Formula & Space group & Method & r²SCAN+rVV10 κ$_l$,avg at T = 300 K [W m-1 K-1] \\
\hline
rhombohedral As2 Be1 K4 & #166 & Boltzmann equation in r²SCAN+rVV10 & 1.38 \\